Simulation summary

- undercoordinated Si atom (two bonds to O, one to Si, one dangling) near the boundary between SiO2 and the (110) surface of Si0.75Ge0.25 strained to a Si substrate, 1.4 Å into the amorphous SiO2 from interface 1, total charge +1, reaction: Si-H + H on an anion → bare Si + H2: HSE06 (remark: one path at one site in one model; this method missed its lab check) energy of the initial state relative to the neutral dangling bond alone, H2 in the gas and a hole at the valence edge of Si0.75Ge0.25 -0.50 eV, energy of the transition state relative to the neutral dangling bond alone, H2 in the gas and a hole at the valence edge of Si0.75Ge0.25 -0.06 eV, energy of the final state relative to the neutral dangling bond alone, H2 in the gas and a hole at the valence edge of Si0.75Ge0.25 -0.39 eV
- Si• with Ge, O and Si back bonds near the interface of HfO2/SiO2 on Si0.75Ge0.25(001) coherently strained to Si, 0.6 Å into the Si0.75Ge0.25 from interface 1, the upper (001) face of Si0.75Ge0.25 against SiO2, total charge +1, reaction: Si-H + H in a bond of the channel → bare Si + H2: HISS (remark: one path at one site in one model; the same calculation in HSE06 missed its lab check) energy of the initial state relative to the neutral dangling bond alone, H2 in the gas and a hole at the valence edge of Si0.75Ge0.25 -0.45 eV, energy of the transition state relative to the neutral dangling bond alone, H2 in the gas and a hole at the valence edge of Si0.75Ge0.25 0.53 eV, energy of the final state relative to the neutral dangling bond alone, H2 in the gas and a hole at the valence edge of Si0.75Ge0.25 -0.28 eV